Simulation summary

| compound | system | theory | remark | alloy formation energy referenced to the corresponding MgSn5O6 and MgGe5O6 sheets [meV atom⁻¹] |
|---|---|---|---|---|
| MgSnGe4O6 | isolated sheet | MACE-MPA-0 (machine-learned potential) | doubtful: the cell and its end members may not have kept one structure | -0.644 |
| MgSn2Ge3O6 | isolated sheet | MACE-MPA-0 (machine-learned potential) | doubtful: the cell and its end members may not have kept one structure | 6.491 |